With GGA-PBEsol, we obtain for AlGa<sub>2</sub>P<sub>3</sub> (space group #8) (Cm order with 44% unlike pairs) an energy of formation of -0.45 eV/atom. With GGA-PBEsol, we obtain for AlAg<sub>2</sub>Ti (space group #225) an energy of formation of -0.12 eV/atom. Calculations on V2Rh2GaAl (space group P-6m2) with LAK (remark: doubtful: it includes the strain energy of another functional's geometry) yield an energy of formation of -0.53 eV/atom. With r2SCAN meta-GGA, we obtain for Zn3MgO (space group Pm-3m) an energy of formation of -0.11 eV/atom. Calculations on MoTiS<sub>2</sub>Te<sub>2</sub> (space group #187) with rev-vdW-DF2 yield an energy of formation of -0.78 eV/atom. With vdW-DF2, we obtain for Ni<sub>3</sub>Co<sub>3</sub>FeMn (space group #65) an energy of formation of -0.02 eV/atom. Calculations on MnCdO<sub>3</sub> (space group #140) with WC (remark: not the ground state; doubtful: it includes the strain energy of another functional's geometry) yield an energy of formation of -1.49 eV/atom. With SCAN, we obtain for MnCaF<sub>6</sub> (space group #149) an energy of formation of -3.28 eV/atom. Calculations on 2H-NbS<sub>2</sub> (space group #194) with PET-OMAD-S (machine-learned potential) (remark: doubtful: it includes the strain energy of another functional's geometry) yield an energy of formation of -1.12 eV/atom. Experiment gives NbS2 (phase not stated) a formation enthalpy of -356 kJ/mol (298.15 K). Calculations on ZrCo3Ge2Si2 (space group Pm) with GGA-PBEsol yield an energy of formation of -0.39 eV/atom. With DFT-LDA, we obtain for InCuPdZr (space group #216) an energy of formation of -0.55 eV/atom. With DFT-LDA, we obtain for WPdS<sub>2</sub>Se<sub>2</sub> (space group #12) (remark: doubtful: it includes the strain energy of another functional's geometry) an energy of formation of -0.35 eV/atom. With MACE-MPA-0 (machine-learned potential), we obtain for Al<sub>4</sub>CuCo<sub>3</sub> (space group #10) an energy of formation of -0.41 eV/atom. Calculations on V<sub>2</sub>WS<sub>2</sub>Se<sub>4</sub> (space group #156) with GGA-PBEsol (remark: doubtful: it includes the strain energy of another functional's geometry) yield an energy of formation of -0.77 eV/atom. With GGA-PBEsol, we obtain for Zr3Ni4Sb2As2 (space group I-42m) an energy of formation of -0.70 eV/atom. With PET-OMAD-S (machine-learned potential), we obtain for Re<sub>8</sub>V (space group #139) an energy of formation of 0.16 eV/atom.